Computed values

Compound & Symmetry & Case & Theory & Remark & Result \\
\hline
extra H atom at an interstitial site near the amorphous SiO$_2$/amorphous InGaZnO$_4$ interface & - & 6.0 Å into the amorphous SiO2 from interface 2, bonded to 1 O at charge +1, bonded to 1 Si at charge -1, Fermi level at the VBM of amorphous InGaZnO4, against H2 molecules & HISS & one site in one model; its depth differs with its charge; not checked against measurements & defect formation energy E$_f$ for q = +1 -4.46 eV; defect formation energy E$_f$ for q = -1 6.10 eV \\
antipolar o-ZrO$_2$ (Pbca) & - & clamped to the polar phase's (001) plane at -3% biaxial strain, in its own lowest orientation & HSE06 on r2SCAN+rVV10 geometries & not checked against measurements & calculated E$_{gap}$ 5.4 eV \\
wurtzite gallium mononitride & P6$_3$mc, #186 & tungsten at an interstitial site, charge +3, spin 1/2, about Cs symmetry, nucleus: N with 3 Ga at 1.96 to 1.98 Å and 1 W at 1.98 Å, 1.98 Å from the atom with the most spin, mean of 2 alike & DD-PBE0 on HSE06 geometries & - & a$_{iso}$(¹⁴N) -2.61 MHz; b(¹⁴N) in A∥ = a + 2b 3.13 MHz; ¹⁴N NQCC 0.97 MHz; net spin within the atom's Voronoi cell 0.054 electrons \\
amorphous indium gallium zinc oxide with an atomic ratio of In:Ga:Zn = 4:1:1 & - & O atom (bonded to 3 In and 1 Zn; 3.74 Å from the defect) at interstitial H (charge -1; as a hydroxyl; nearest metals In at 2.4 Å, Zn at 2.6 Å, In at 2.8 Å, In at 2.8 Å and In at 3.1 Å) & r²SCAN & such values missed their lab check; a learned potential made the glass; metals trap two of the electrons, and in HSE06 such forms are almost never as stable as charge +1; includes a lasting rearrangement of the glass & ¹⁷O NMR quadrupolar coupling parameter C_Q 2.16 MHz; EFG asymmetry parameter η 0.88 \\
gas-phase dissociative ionization e⁻ + SiCl2(py) → SiCl2⁺ + pyridine + 2 e⁻ & - & py: pyridine & r2SCAN-D4//ωB97X-D3(BJ) & not checked against measurements & thermodynamic threshold energy at 0 K 10.41 eV \\
EtOH adsorbed on α-cristobalite SiO2(101) with 2.4 OSiMe3 and 2.4 OH per nm² & - & coverage 0.61 per nm², intact & HSE06-D3//r2SCAN+rVV10 & not checked against measurements; one of several forms of this termination & E$_{ads}$ (negative for stable adsorption) -0.77 eV \\
breakup of the free negative ion CoF$_4$⁻ into CoF$_3$⁻ and F fragments & - & - & ωB97M-V//ωB97X-D3(BJ) & not checked against measurements & reaction energy for dissociation at 0 K 3.38 eV \\
Ni(iPr-dad)2 adsorbed on Al/Ni-terminated NiAl(110) & - & iPr-dad: 1,4-diisopropyl-1,4-diazabutadiene & rev-vdW-DF2 & - & max. C-C bond length (adsorbate) 1.53 Å; longest intra-adsorbate Ni-N bond length 1.92 Å; longest intra-adsorbate C-N bond length 1.48 Å \\
pristine Cu(111) & - & reaction HfCl4 → HfCl3* + Cl* at a full inhibitor layer of butanethiol (bound by BuSH → C4H9S* + ½ H2; 6.1 per nm²), 1.48 nm² cell, gas at 10 Pa & transition-state theory on rev-vdW-DF2//r2SCAN+rVV10 & not checked against measurements; a higher saddle may lie on the way; a product has no bond to the surface, and might desorb; an inhibitor lifts off the surface, over an unknown barrier; includes a rearrangement of the surface; the inhibitors move aside, over an unknown barrier; with estimated vibrations & common logarithm of the net per-site reaction rate in s⁻¹ at 150 °C, competition from other reactions ignored -24.5; common logarithm of the net per-site reaction rate in s⁻¹ at 250 °C, competition from other reactions ignored -19.8; common logarithm of the net per-site reaction rate in s⁻¹ at 350 °C, competition from other reactions ignored -16.6 \\
4H-carborundum & - & palladium substituting for silicon, on the hexagonal site of Si, net spin 1 μB at charge +1 and 2 μB at charge 0 & DD-r2SCAN & such values missed their lab check & E$_{em}$^vert (e⁻ capture, initial q = +1) 2.15 eV; vertical excitation energy from the defect level to the CBM, initial charge state 0 2.72 eV; vertical emission energy for radiative hole capture at charge state 0 0.79 eV; vertical photoionization energy for hole emission from charge state +1 1.35 eV \\
ligand loss from adsorbed Ru(cyclo[C(CH$_2$CH$_2$)CHCHCHCHCH])(chd) to give Ru(chd)* and cyclo[C(CH$_2$CH$_2$)CHCHCHCHCH]* on Ru(10$\bar{1}$5) & - & chd: 1,3-cyclohexadiene & RPBE//rev-vdW-DF2 & this method puts whole depositions too far uphill; a bond is so stretched that an adsorbate may be little more than its pieces & reaction energy relative to isolated adsorbed species, without coadsorbate interactions -1.38 eV \\
hydroxylated (0001) surface of α-Al$_2$O$_3$ at a bridging OH coverage of 15.3 nm⁻² & - & cell's unreacted O-H bonds (14, held in place) around the step O-H* + MoF6 → O-MoF5* + HF, 1.4 nm² cell & PBEsol Born charges & not checked against measurements; rough, from few k-points & total integrated IR intensity of their stretching bands before the step (out-of-plane polarization) 81 km/mol \\
amorphous InGaZnO4 with 6.9 OH per nm² & - & reaction O-H* + Ru(tmm)(CO)3 → O-Ru(CO)3(tmm·H)* (Ru(tmm)(CO)3 = tricarbonyl(trimethylenemethane)ruthenium) at a full inhibitor layer of (dimethylamino)trimethylsilane (bound by SiMe3(NMe2) + H* → SiC3H9* + C2H7N; 3.4 per nm²), less one molecule per cell,, 1.16 nm² cell & optB88-vdW//r2SCAN+rVV10 & not checked against measurements; from a constrained structure, not a true saddle; one patch of a glass that a learned potential made; the slab has a lower form; the true top may be higher & TS energy relative to separated reactants 1.19 eV; activation energy from the adsorbed state 1.94 eV; ΔE‡ shift of the TS level by the inhibitor (inhibited − uninhibited, best site on each) 1.04 eV \\
reactant complex of the gas-phase abstraction MoO2(acac)2 + H → MoO2(CH3C(O)CHC(CH2)O)(acac) + H2 & - & doublet; acac: acetylacetonate & ωB97X-D3(BJ) & - & interatomic distance R(C-H) for the bond cleaved during the reaction 1.10 Å; C-H MBO (bond broken on reaction) 0.95; H–H distance (bond formed in the reaction) 3.89 Å; H–H Mayer bond order (bond formed in the reaction) 0.00 \\
SiH$_3$OC(CH$_3$)(CHC(CH$_3$)(O)) adsorbed at the Co/Si-terminated (110) face of CoSi$_2$ & - & - & detailed balance with unit sticking on optB88-vdW//rev-vdW-DF2 & the same calculation in rev-vdW-DF2 missed its lab check on binding energies; a lower, chelated state may have been missed; some starts fell apart, so it may be short-lived & lg(k$_{des}$/s⁻¹) at T = 200 °C -0.9; lg(k$_{des}$/s⁻¹) at T = 300 °C 2.6; lg(k$_{des}$/s⁻¹) at T = 400 °C 5.0 \\
bare Rh(111) surface & - & C atom (in CH3; bonded to 3 H, and to 2 Rh of the surface) of reacted SiMe3Cl (split into C2H6Si (on Rh), CH3 (on Rh) and Cl (on Rh)), coverage 1.01 per nm² & PBEsol ΔSCF on r2SCAN+rVV10 geometries & its lab check passed, but had no case like this; other products may be lower & C 1s core-level binding energy (CLBE, Fermi-level reference, aligned to one measured peak) 283.94 eV \\